{"compound": "RbAu3S2", "space_group": "C2/m", "method": "r2SCAN meta-GGA", "theoretical E_gap [eV]": 1.7}
{"compound": "GaAlAs2", "space_group": "P3m1", "system": "-0.75% biaxial strain in the (0001) plane", "method": "PET-OMAD-S+D3(BJ) (machine-learned potential)", "volume per atom [A^3/atom]": 22}
{"compound": "BaNbO₆SrZr", "space_group": "F4̄3m", "system": "biaxially strained by +0.8% in the (110) plane", "method": "DFT (PBEsol)", "density of states within about 0.2 eV of the Fermi energy [states/eV per atom]": 0.206, "strain energy per atom [meV atom⁻¹]": 1.606, "average in-plane stress (σxx + σyy)/2 (tensile > 0) [GPa]": 2.417}
{"compound": "MgZn3S2Se2", "space_group": "Cm", "method": "DFT (PBEsol)", "average nearest-neighbor distance at the 4-coordinate Zn site [Å]": 2.391}
{"compound": "O₆PbSnSr₂", "space_group": "P4/mmm", "method": "DFT (PBE)", "remark": "doubtful", "density of states within about 0.2 eV of the Fermi energy [states/eV per atom]": 0.026}
{"compound": "cobalt monoarsenide (CoAs)", "space_group": "P6₃/mmc", "method": "DFT (PBEsol)", "formation energy from the elements [eV/atom]": -0.3, "observed": "CoAs (Pnma): formation enthalpy -56.9 kJ/mol"}
{"compound": "ordered Ga₀.₂In₀.₈P", "space_group": "Imm2", "system": "P = 0.5 GPa", "method": "revTPSS", "me* [m₀]": 0.07}
{"compound": "CoCuNiPt", "space_group": "Pmmm", "system": "biaxially strained by +0.75% in the (100) plane", "method": "DFT (PBE)", "total DOS at the Fermi energy [states/eV per atom]": 1.271, "average band velocity magnitude at EF [10⁵ m/s]": 2.620, "spin polarization ratio near the Fermi energy [%]": -63.76, "largest local magnetic moment (spin contribution) [Bohr magnetons]": 1.773}